First-principles data

[LDA] Cu3VSe2S2 [Cmm2] (remark: doubtful: it includes the strain energy of another functional's geometry): mixing energy relative to Cu₃VSe₄ and Cu₃VS₄ in the P4̄3m structure = -3.611 meV/atom